Formula & Case & Method & Remark & Free energy of activation ΔG_act (25 °C, max. rise from reactants or any prior minimum) [kJ mol⁻¹] \\
\hline
aqueous cleavage of the Si-O bond of SiF-O at a corner of the prism Si6O9, on the edge between its two triangles, whose other corners bear H (a cluster model of SiO2) by F⁻ & extra explicit waters: 3, etchant: 1 M, mechanism: associative, path: alternative to the lowest found & ωB97M-V/C-PCM//B3LYP-D4 & this method missed its lab check & 59.2 \\